* Au2AlInS4 [#17]: hybrid DFT (HSE06) calculated lowest direct bandgap 1.704 eV
* In6Al3GaP10 [Pm], -4.5% biaxial strain in the (100) plane, other dimensions held: DFT (r2SCAN) hole effective mass (harmonic mean over directions) 0.288 m₀, elastic strain energy 61.48 meV/atom, mean in-plane normal stress in the tension-positive convention -10.13 GPa
* Sc3Hf2TaCo6 [#65]: optB88-vdW magnetic moment 0.3 μB per atom
* Ag4CuIn3 [#10]: v2-sregTM mean density of states in a window of roughly ±0.2 eV centred on E_F 0.261 states/eV per atom